Simulation summary

PBE0@PBE predicts that In2Ga2Se3Te (space group P3m1, no. 156) has a calculated lowest direct band-gap energy E_dir of 1.529 eV.